DFT results

(001)-oriented marcasite-type RuN2 surface, 5.3 Å thick film by hybrid DFT (HSE06) -> γ_surf 1.39 J m-2
(100)-oriented Co2AgCu surface (No. 139), 7.1 Å thick film by MACE-MPA-0 (machine-learned potential) -> γ_surf 1.22 J m-2
Pt5Al (Cmmm), (010) surface, 5.8 Å film by MEAM (force field) -> γ_surf 2.33 J m-2
La2Ni3Ge (P-6m2), (11-20) surface, 6.1 Å film by hybrid DFT (HSE06) (remark: doubtful: it includes the strain energy of another functional's geometry) -> γ_surf 1.34 J m-2
(101)-oriented RhPd5 surface (No. 123), 8.0 Å thick film by DFT (PBEsol) -> γ_surf 2.10 J m-2
LaRu2GeP (I4mm), (100) surface, 8.3 Å film by DFT (PBEsol) -> γ_surf 1.89 J m-2
(010)-oriented TiSnSb surface (No. 70), 12.1 Å thick film by DFT (PBEsol) -> γ_surf 1.12 J m-2
(100)-oriented AgBiSTe surface (No. 129), 11.7 Å thick film by DFT-LDA (remark: doubtful: it includes the strain energy of another functional's geometry) -> γ_surf 0.35 J m-2